First-principles data

Formula; Functional; r(Al-N), leaving ligand, reactant geometry [Å]; Overall Wiberg-Mayer bond order between the leaving ligand and the rest of the complex; Compliance-based force constant of the bond that breaks [N/m]; net Bader charge on the leaving group in the reactant [e]; Vertical electronic dissociation energy (unrelaxed fragments) [kJ mol⁻¹]
gas-phase reaction AlBr3(NH2Me) → AlBr3 + MeNH2; PBE0-D3(BJ); 1.991; 0.42; 151; 0.03; 212
gas-phase reaction Al(NMe2)2(OH) → Al(NMe2)(OH) + NMe2; PBE0-D3(BJ); 1.774; 0.84; 380; -0.81; 372